DFT results

Within rev-vdW-DF2, the reaction NbCp(CO)* → Nb(CO)* + (Cp)* on Si-terminated NbSi2(10-12) (remark: the surface itself rearranges; the barrier may be too low, as DFT didn't follow the whole path) is found to have a niobium-carbon distance in the activated complex (bond being broken) of 3.36 Å, an imaginary frequency of the transition state (magnitude, rigid slab) of 28 cm⁻¹, a transition-state net Bader charge of the adsorbate of -1.45 e and a zero-point energy correction to the forward activation energy of -0.10 eV.